First-principles data

ωB97M-V//r2SCAN+rVV10 gives the etch step (*Si)2(*SiH)GeF + HF(g) → (*Si)2GeF2 + *SiH2 (HF breaking the Ge-Si dimer bond; Ge in place of the reacting Si atom) on H-terminated Si(100)-(2×1), one H per dimer atom (A = 1.18 nm² per surface cell) (remark: not checked against measurements) an adsorption energy before reaction (negative if bound) of -0.46 eV and a reaction energy (from the separated reactants to the product) of -0.75 eV.